Calculated properties

DFT (r2SCAN) gives TiW2NbCo8 in P3m1 (remark: doubtful) a net magnetization of 1.1 μ_B/atom.
DFT (r2SCAN) predicts that FeRu in Cmmm, No. 65 has a net magnetization of 2.0 μ_B/atom.
DFT-PBE gives Ni3Hf2Lu2As8 in P-4m2, No. 115 a net magnetization of 0.0 μ_B/atom.
WC+U predicts that NiMgO2 in C2/m, No. 12 (+1.5% equibiaxial strain in (001)) has a net magnetization of 0.5 μ_B/atom.
DFT (LDA) predicts that TiTaHf2O8 in Pmm2, No. 25 has a net magnetization of 0.1 μ_B/atom.
DFT-PBE gives NiLaGe in P2_1/c, No. 14 a net magnetization of 0.0 μ_B/atom.
DFT-PBE predicts that NiAsP4 in Pna2_1, No. 33 has a net magnetization of 0.0 μ_B/atom.
DFT (r2SCAN) gives Co2Te3O9 in P63/m a net magnetization of 0.0 μ_B/atom.
revPBE gives VCr5Co4 in P4/mmm a net magnetization of 1.1 μ_B/atom.
DFT-PBEsol gives SnRuSr2O6 in I4/m, No. 87 (uniaxial ε_[001] = +1%, ε⊥ = 0) a net magnetization of 0.2 μ_B/atom.
DFT-PBE gives Co8TiNb2Ta in P3m1, No. 156 (uniaxial ε_[0001] = +1.5%, ε⊥ = 0) a net magnetization of 0.3 μ_B/atom.
LDA+U predicts that CdCl2-type CoCl2 in R-3m has a net magnetization of 1.0 μ_B/atom.